Computed values

| Formula | Symmetry | Method | Formation energy per atom [eV atom⁻¹] |
|---|---|---|---|
| Rb₂Nb₆P₃S₆ | P6̄2m, No. 189 | r²SCAN | -1.30 |
| Sr7Sc16TeSe32 | P-1 | HSEsol | -1.95 |
| CsAcTi2O6 | Pm-3m | r2SCAN+rVV10 | -3.28 |
| Zn₃Ge₂Te₆ | P3m1, No. 156 | r2SCAN+rVV10 | -0.21 |
| Ba₂SnO₃ | P2₁/c, No. 14 | r²SCAN | -2.42 |
| K₂Hf₄Zr₂C₃O₆ | C2/m, No. 12 | r²SCAN | -2.34 |
| CaNiGe₃ | I4mm, No. 107 | r²SCAN | -0.44 |
| Mg₂AuScO₄ | P3̄m1, No. 164 | HSEsol | -2.59 |
| Li₃Ta₈Co₈Ga₃Sn₅ | R3m, No. 160 | r²SCAN | -0.25 |
| GaCrO4 | C2/m | r²SCAN | -1.92 |
| CaGa₂O₄ (calcium gallate) | Pna2₁, No. 33 | r²SCAN | -2.45 |
| Rb₂Ge₂Se₅ | R3, No. 146 | r2SCAN+rVV10 | -0.77 |
| Ge₁₁Sb | P4̄m2, No. 115 | r2SCAN+rVV10 | 0.10 |
| KHf2Zr2N5 | R-3m | PBEsol | -1.65 |
| Cu₄Mg₄NiO₉ | Cm, No. 8 | HSE06 | -1.70 |
| Ta₅SeS | P4/nmm, No. 129 | r2SCAN+D4 | -0.53 |
| LiScNiGe | F-43m | r2SCAN+rVV10 | -0.66 |
| MoSn₁₆Ge₈Si₇ | P4̄, No. 81 | r²SCAN | 0.19 |
| YPd6Sn | Fm-3m | PBEsol | -0.69 |
| Mg₄InSbTe₄ | Cmc2₁, No. 36 | HSE06 | -0.83 |
| HfNbS₄ | P2/m, No. 10 | r2SCAN+rVV10 | -1.45 |
| MgGa₁₄TcN₁₆ | Cm, No. 8 | r²SCAN | -0.56 |
| Ag₆Re₂O₈TeS | P2₁, No. 4 | r²SCAN | -0.93 |
| ordered LiGa₀.₈Al₂.₂O₂N₂ | Pmc2₁, No. 26 | HSE06 | -1.95 |
| Nb₂B₂As | Pmmn, No. 59 | r²SCAN | -0.63 |
| WNiPd | Pmmn | r²SCAN | -0.01 |
| Sr₄Sb₆O₁₉ | I4₁/amd, No. 141 | r²SCAN | -2.11 |
| Pt₃Cd₇ | Imm2, No. 44 | r²SCAN | -0.30 |
| Rh₃PdIn₄ | I4/mmm, No. 139 | r2SCAN+rVV10 | -0.53 |
| K₂V(PO₄)₂ | C2/m, No. 12 | r2SCAN+U | -2.54 |
| KNiIO₆ (potassium nickel(IV) periodate) | P312, No. 149 | r2SCAN+U | -0.87 |
| Co₃Mn₄O₁₄ | Cc, No. 9 | r2SCAN+U | -1.36 |